Computed values

α-cristobalite SiO2(101) with 4.9 single silanols per nm², etch step (*CH2)SiF(CH3)2 + HF(g) + H2O(g) → *CH3 + H2O(g) + SiF2(CH3)2(g) (HF breaking the last Si-C back bond, with H2O as the proton's relay), 1.63 nm² cell by r²SCAN+rVV10 => Si-F distance at the transition state (a bond that the reaction forms) 1.73 Å, O-H distance at the transition state (a bond that the reaction forms) 0.98 Å, C-H distance at the transition state (a bond that the reaction forms) 1.31 Å, fluorine–hydrogen separation in the transition state for the bond that breaks 1.84 angstrom, oxygen–hydrogen separation in the transition state for the bond that breaks 1.37 angstrom, silicon–carbon separation in the transition state for the bond that breaks 2.02 angstrom